Calculated properties

* (NH₂ + H)/Si(100)-(2×1) (one pair per dimer, all NH₂ on one side of the row), O atom (in Cl2MoO; bonded to Mo) of reacted MoO2Cl2 (split into Cl2MoO (on N) and O (on Si)), θ = 0.85 nm⁻²: HSE06 ΔSCF on r²SCAN+rVV10 geometries (remark: not checked against measurements; other products may be lower) O 1s core-electron binding energy shift (ΔCEBE) relative to O bound to Mo in an isolated MoO₂Cl₂ molecule -3.76 eV
* amorphous In-Ga-Zn-O (In:Ga:Zn = 5:1:6), O atom (neighbours Zn at 1.98 Å (which has 4 O), In at 2.10 Å (6 O), In at 2.15 Å (6 O), In at 2.28 Å (6 O)), defect-free, melt-quenched sample 3: HSE06 ΔSCF on r²SCAN geometries (remark: not checked against measurements; a learned potential made the glass) O 1s core-level binding energy shift relative to the O average in the defect-free film -0.18 eV
* amorphous InGaZnO4, O atom (neighbours Zn at 1.89 Å (which has 4 O), Ga at 1.97 Å (4 O), In at 2.37 Å (6 O), In at 2.37 Å (6 O); 1.89 Å from the defect) at an O vacancy (charge 0; the missing O was bonded to 1 In and 2 Ga; nearest metals Ga at 1.6 Å, Ga at 1.8 Å, In at 2.3 Å, Zn at 2.9 Å and Zn at 3.0 Å): LAK ΔSCF on r²SCAN geometries (remark: not checked against measurements; a learned potential made the glass) O 1s core-level binding energy shift relative to the O average in the defect-free film -0.26 eV
* α-cristobalite SiO₂(101) with 4.9 Q³ silanols/nm², O atom (in C2H6GaO3; bonded to 2 O) of the adsorbed product of the step O-GaMe2* + O3 → O-GaMe(CH2-OOOH)* (earlier: GaMe3 binds at O-H and loses Me as CH4), θ = 0.61 nm⁻²: r²SCAN ΔSCF on r²SCAN+rVV10 geometries (remark: not checked against measurements; the product may have lower forms; less sure, as electrons probably drifted into a level that the hole pulls down) core-level O 1s binding-energy shift (relative to O bonded to 2 O in gaseous O3) -7.02 eV, final-state (screening) part of the O 1s shift (relative to O bonded to 2 O in gaseous O3) -2.35 eV
* amorphous In-Ga-Zn-O (In:Ga:Zn = 1:1:2), O atom (of those within 4 Å) whose 1s level changes most at an O vacancy holding two H (charge 0): LAK ΔSCF on r²SCAN geometries (remark: not checked against measurements; a learned potential made the glass; some sites include a lasting rearrangement of the glass) mean O 1s binding energy of 5 sites minus that of all O atoms in the defect-free film -0.10 eV, shift in O 1s core-electron binding energy (ΔCEBE) from the O average of the film without defects, minimum of 5 sites -0.82 eV, Eb(O 1s, highest of 5 sites) − Eb(O 1s, defect-free film mean) 0.34 eV, O 1s XPS BE shift variability between sites (1 SD, n = 5) 0.50 eV
* Si2N2O (Cmc21), vacancy of Si, charge 0, atom: O with 1 Si at 1.56 Å, 2.5 Å from the defect: r²SCAN ΔSCF (remark: such values missed their lab check) O 1s core-electron binding energy shift (ΔCEBE) relative to the pristine lattice -3.77 eV, initial-state component of the oxygen 1s XPS chemical shift, referenced to the defect-free host -3.03 eV, final-state term of the O 1s CLS (referenced to the defect-free bulk) -0.74 eV
* TiN(001)/monoclinic HfO₂(010)/TiN(001) capacitor with excess oxygen (3.7 atoms/nm²), added O atom (bonded to 5 Ti at 2.10 to 2.24 Å; in the electrode's outer plane) at O on N's site (in the electrode's outer plane) in a stack: LAK ΔSCF on r²SCAN geometries (remark: atoms' shifts narrowly missed their lab check; one small model of the interface; the shift's zero is unsure by a few tenths of an eV) O 1s binding energy shift referenced to the average in defect-free monoclinic HfO₂(010) at 3–5.5 Å from the metal -0.23 eV
* model 2 of the amorphous SiO₂/amorphous InGaZnO₄ heterostructure, O atom (bonded to 2 Si at 1.63 to 1.64 Å with an angle of 116°; 2.7 Å into the amorphous SiO2 from the interface) in a stack: r²SCAN ΔSCF on HSE06 geometries (remark: atoms' shifts narrowly missed their lab check; one small model of the interface; includes this model's interface dipole) EB − ⟨EB⟩ for O 1s (average taken inside the amorphous InGaZnO₄) 1.57 eV
* amorphous SiO2 on β-Ga2O3(010), O atom (bonded to 4 Ga at 1.87 to 2.16 Å; 5.4 Å into the β-Ga2O3 from the interface) in a stack: PBEsol ΔSCF on HSE06 geometries (remark: atoms' shifts narrowly missed their lab check; one small model of the interface) ΔBE of O 1s (reference: mean line inside β-Ga₂O₃) 0.13 eV, initial-state part of the O 1s shift (relative to the mean line inside the β-Ga2O3) 0.26 eV, final-state (screening) part of the O 1s shift (relative to the mean line inside the β-Ga2O3) -0.13 eV
* monoclinic HfO₂(1̄11) hydroxylated to 2.3 bridged and 2.3 terminal OH groups/nm², O atom (in H2HfO2; bonded to H and Hf) of the adsorbed product of the step O-H* + O-Hf(OH)3* → (O)2Hf(OH)2* + H2O (earlier: HfCl4 binds at O-H and loses Cl as HCl, then H2O replaces the grafted group's Cl with OH, releasing HCl (three times)), θ = 0.76 nm⁻²: r²SCAN ΔSCF on r²SCAN+rVV10 geometries (remark: not checked against measurements; the product may have lower forms) O 1s binding energy shift relative to O bonded to 2 H in gas-phase H₂O -2.76 eV, initial-state term of ΔEB(O 1s) relative to O attached to 2 H in H₂O gas 0.00 eV, O 1s BE shift due to final-state effects, referenced to O with 2 bonded H neighbors in H₂O vapor -2.76 eV
* amorphous HfO2 on amorphous In3GaZn2O8, O atom (bonded to 3 Hf at 2.12 to 2.34 Å; 3.5 Å from the defect's centre; 2.1 Å into the amorphous HfO2 from the interface) at an O vacancy (charge +2; 4.4 Å into the amorphous HfO2 from the interface) in a stack: HSE06 ΔSCF (remark: atoms' shifts narrowly missed their lab check; one small model of the interface; includes a wider rearrangement of the stack; atoms move off their sites; the defect has rebonded away from its first site; includes this model's interface dipole) O 1s BE shift (reference: mean peak position inside the amorphous In₃GaZn₂O₈, defect absent) 0.17 eV
* amorphous Al₂O₃/amorphous In₃GaZn₂O₈ heterostructure, O atom (bonded to 2 Al at 1.79 to 1.80 Å and 1 Ga at 1.90 Å; 1.3 Å into the amorphous Al2O3 from the interface) in a stack: PBEsol ΔSCF on HSE06 geometries (remark: atoms' shifts narrowly missed their lab check; one small model of the interface; includes this model's interface dipole) EB − ⟨EB⟩ for O 1s (average taken inside the amorphous In₃GaZn₂O₈) 1.25 eV, initial-state O 1s core-level shift with respect to the average line position inside the a-In₃GaZn₂O₈ 0.12 eV, screening contribution to the O 1s binding energy shift relative to the average in the amorphous In₃GaZn₂O₈ interior 1.13 eV
* Mo(110)/m-HfO₂(010)/Mo(110) MIM structure with 5.6 added oxygen atoms per nm², O atom (bonded to 4 Hf at 2.12 to 2.40 Å; 2.2 Å from the defect's centre; 4.0 Å into the monoclinic HfO2(010) from the electrode's outer plane) at an O vacancy (1.9 Å into the monoclinic HfO2(010) from the electrode's outer plane) in a stack: LAK ΔSCF on r²SCAN geometries (remark: atoms' shifts narrowly missed their lab check; one small model of the interface; the shift's zero is unsure by a few tenths of an eV) O 1s binding energy shift referenced to the average in defect-free monoclinic HfO₂(010) at 3–5.5 Å from the metal 0.22 eV
* SiO2 on Si0.5Ge0.5(001) strained to Si, O atom (bonded to 2 Si at 1.60 to 1.64 Å with an angle of 150°; 3.0 Å from the defect's centre; 4.2 Å into the amorphous SiO2 from the interface) at interstitial H (charge -1; 4.5 Å into the amorphous SiO2 from the interface) in a stack: r²SCAN ΔSCF on HSE06 geometries (remark: atoms' shifts narrowly missed their lab check; one small model of the interface; the alloy is an ordered stand-in) O 1s chemical shift relative to the same atom in the absence of the defect -0.85 eV
* clean (111) surface of iridium, O atom (bonded to C, and to Ir of the surface) of intact adsorbed HCOOH, θ = 0.98 nm⁻²: r²SCAN ΔSCF on r²SCAN+rVV10 geometries (remark: not checked against measurements) O 1s CLS vs. C-bonded O in gas-phase HCOOH (WF of the adsorbate-free surface added) -1.06 eV, O 1s binding-energy shift excluding final-state relaxation, relative to O bound to C in gaseous HCOOH and aligned to the vacuum level by adding the adsorbate-free work function 2.37 eV, final-state relaxation contribution to the O 1s chemical shift from oxygen bonded to carbon in the free HCOOH molecule, vacuum-referenced by adding the adsorbate-free surface's work function -3.43 eV
* amorphous InGaO_x (In/Ga = 2/1), O atom (neighbours Ga at 1.79 Å (which has 4 O), Ga at 1.80 Å (4 O); 2.17 Å from the defect) at an O vacancy holding one H (charge +1; as H on metal; the missing O was bonded to 2 In and 1 Ga; nearest metals In at 1.9 Å, In at 2.1 Å, Ga at 2.6 Å, Ga at 3.1 Å and Ga at 3.3 Å): r²SCAN ΔSCF (remark: not checked against measurements; a learned potential made the glass; without the cell's charged background, about 0.2 eV higher per unit of positive charge) O 1s core-level binding energy shift relative to the O average in the defect-free film -0.58 eV